According to r2SCAN+rVV10//rev-vdW-DF2, Al(CH3)2 adsorbed on Al/Ni-terminated NiAl(110) precovered with 1.2 iPr-amd per nm² (1.64 nm² cell, iPr-amd: N,N'-diisopropylacetamidinate) (remark: the same calculation in rev-vdW-DF2 missed its lab check on clean surfaces) has a formation energy (against Al(s), CH4(g) and H2(g)) of 0.27 eV.
At the PBE0-D3(BJ) on r2SCAN+rVV10 geometries level, one triplet O2 molecule in non-crystalline La2Si2O7 (bottleneck of one cell, d(center–nearest atom) = 1.75 Å in the unperturbed host, guest–host d_min = 2.45 Å for O···O) (remark: not checked against measurements; a learned potential made the glass; bonds of the glass change; the search can miss sites where the gas takes an electron or reacts; the barrier is only a lower bound for its path; a lower path may be missing) shows a barrier to permeation (highest point of the easiest path through the glass, relative to the free gas) of 1.83 eV and a barrier to diffusion (highest point of the easiest path through the glass, relative to the lowest site) of 1.88 eV.
According to r²SCAN, F at the coincidence-site interface formed by Cu(111) and 3C-SiC(-1-1-1) with C termination (solute occupying the most compressed Cu site, one per 0.72 nm², surface cells matched 13:9, rotated by 13.9°, SiC strained -1.4% and -1.4%) (remark: not checked against measurements; an idealized interface, with no sites tried inside the SiC) has a segregation energy from a substitutional site in bulk Cu (negative if bound) of -0.51 eV.
At the r2SCAN+rVV10 level, the reaction P-O + H2S → P-SH + H-O of one molecule with one P-O bond in glassy phosphosilicate network of composition Si32P4O74 with 0.125 P atoms per Si (one 1.58 Å P–O bond chosen for a low transition state, attacked P bonded to 4 O, leaving O bonded to 1 P and 1 Si at 143° to the bond, at the transition state) (remark: the glass is a bond-switching model; other bonds change too; the highest of 2 saddles; a higher saddle may lie on the way) shows a Bader charge of the attacked P of 3.36 e, a Bader charge of the leaving O of -1.54 e, a Bader charge of the molecule's S of -0.36 e and a Bader charge of the transferred H of 0.68 e.
According to GGA-PBEsol, W randomly substituted for Hf in hafnium mononitride (HfN) [Fm-3m, no. 225] (12.0 defects per 100 lattice sites, i.e. 24% of the Hf sublattice) has a typical distance from W to the nearest W of 2.88 Å, a typical distance from W to the nearest Hf of 2.93 Å, a typical distance from W to the nearest N of 2.17 Å, a typical distance from Hf to the nearest Hf of 3.09 Å, a typical distance from Hf to the nearest N of 2.18 Å and a typical distance from N to the nearest N of 3.04 Å.
According to HSE06-D3(BJ) on r2SCAN+rVV10 geometries, monolayer boron phosphide on a polar monolayer of α-In2Se3-type Ga2Se3 (2×2 on √3×√3 cells, rotated by 30°, the polar layer strained to fit, the polar layer's dipole away from boron phosphide, which lies on its sixfold side) (remark: not checked against measurements) has an electrostatic potential step (vacuum above minus below) of -1.221 V.
At the r2SCAN ΔSCF on r2SCAN+rVV10 geometries level, a Cu atom (in CuH3N2; bonded to N, and to O of the surface) of the adsorbed product of the step O-Cu(hfac)* + N2H4 → O-Cu(NHNH2)* + Hhfac (earlier: Cu(hfac)2 binds at O-H and loses hfac as Hhfac) on α-cristobalite SiO2(101) slab with single (Q3) silanols at a coverage of 4.9 nm⁻² (surface coverage 0.61 nm⁻²) (remark: not checked against measurements; the product may have lower forms; less sure for a transition metal in a compound) shows a core-level Cu 2p3/2 binding-energy shift (relative to Cu bonded to 2 O and 2 C in gaseous Cu(hfac)(vtms)) of -0.52 eV, an initial-state part of the Cu 2p3/2 shift (relative to Cu bonded to 2 O and 2 C in gaseous Cu(hfac)(vtms)) of -0.43 eV and a final-state (screening) part of the Cu 2p3/2 shift (relative to Cu bonded to 2 O and 2 C in gaseous Cu(hfac)(vtms)) of -0.09 eV.
At the r2SCAN ΔSCF on r2SCAN+rVV10 geometries level, a surface O atom (bonded to 3 Hf, and to In of the adsorbate; 1.4 Å below the adsorbate-free surface's top heavy atom) beside intact adsorbed InCl3 on hydroxylated monoclinic HfO2(-111), with 2.3 terminal OH and 2.3 bridging OH per nm² (coverage 0.76 per nm²) (remark: its lab check passed, but had no case like this) shows a core-level O 1s binding energy (from the vacuum level of the adsorbate-free surface, calibrated to one measured line) of 535.07 eV, a core-level O 1s binding-energy shift (relative to the substrate's own line) of -0.14 eV, an initial-state part of the O 1s shift (relative to the substrate's own line) of -0.14 eV and a final-state (screening) part of the O 1s shift (relative to the substrate's own line) of 0.00 eV.